Computed values

reduced-density amorphous InGaZnO4 (ρ = 5.53 g cm⁻³), Zn atom (neighbours O at 1.80, 1.82 and 2.12 Å; nearest metal Zn at 2.80 Å; 2.61 Å from the defect) at an O vacancy (charge +1; the missing O was bonded to 2 Ga and 2 Zn; nearest metals Zn at 1.8 Å, Ga at 2.1 Å, Ga at 2.4 Å, Zn at 2.6 Å and Ga at 3.1 Å)
functional: HSE06 on r2SCAN geometries
remark: a learned potential made the glass; this form is never the stable one in HSE06
net s spin on the atom (in its PAW sphere): -0.001 electrons
net p spin on the atom (in its PAW sphere): -0.001 electrons
net d spin on the atom (in its PAW sphere): 0.003 electrons

amorphous In-Zn-O with In:Zn = 2:1, In atom (neighbours O at 2.05, 2.12, 2.15 and 2.35 Å; nearest metal In at 3.25 Å; 1.46 Å from the defect) with the most spin in its sphere at an O vacancy (charge +1; the missing O was bonded to 3 In; nearest metals In at 1.5 Å, In at 1.9 Å, In at 3.4 Å, Zn at 3.5 Å and In at 3.5 Å)
functional: LAK on r2SCAN geometries
remark: a learned potential made the glass; it may ionize in a larger cell; this form is never the stable one in HSE06
net s spin on the atom (in its PAW sphere): 0.080 electrons
net p spin on the atom (in its PAW sphere): 0.078 electrons
net d spin on the atom (in its PAW sphere): 0.006 electrons

amorphous Ga2O3, Ga atom (neighbours O at 1.85, 1.85, 1.87 and 1.88 Å; nearest metal Ga at 3.09 Å; 4.12 Å from the defect) at an O vacancy (charge +1; the missing O was bonded to 3 Ga; nearest metals Ga at 1.8 Å, Ga at 2.1 Å, Ga at 3.0 Å, Ga at 3.2 Å and Ga at 3.3 Å)
functional: DFT-r2SCAN
remark: a learned potential made the glass; this form is never the stable one in HSE06
net s spin on the atom (in its PAW sphere): 0.002 electrons
net p spin on the atom (in its PAW sphere): 0.002 electrons
net d spin on the atom (in its PAW sphere): 0.001 electrons

amorphous Ga-Zn-O with Ga:Zn = 1:2, H atom (neighbours Zn at 1.62 Å (which has 4 O), Zn at 1.69 Å (3 O); nearest O at 2.20 and 2.65 Å) at interstitial H (charge 0; as H on metal; nearest metals Zn at 1.6 Å, Zn at 1.7 Å, Ga at 2.6 Å, Zn at 2.7 Å and Zn at 2.9 Å)
functional: DFT-r2SCAN
remark: a learned potential made the glass; the structure isn't a minimum in HSE06; this form is never the stable one in HSE06
net s spin on the atom (in its PAW sphere): 0.073 electrons